Calculated properties

PBE+D3(BJ) gives a sheet of Nb1 S1 Se1 (P3m1, trigonal) (3-layer stack) a cleaving energy of 0.66 J m⁻².